DFT results

At the PET-OMAD-S (machine-learned potential) level, hexagonal Zr3InN2 (P63/mmc, hexagonal) shows an elastic constant C44 of 92.99 GPa, a Poisson's ratio (Hill average) of 0.254, a longitudinal speed of sound in a polycrystal of 5.995 km/s, a transverse speed of sound in a polycrystal of 3.445 km/s and an elastic Debye temperature of 459.4 K.
At the MACE-MPA-0 (machine-learned potential) level, CaCdOS (P63mc) shows an elastic constant C44 of 27.63 GPa, a Poisson's ratio (Hill average) of 0.306, a longitudinal speed of sound in a polycrystal of 5.097 km/s, a transverse speed of sound in a polycrystal of 2.694 km/s and an elastic Debye temperature of 330.1 K.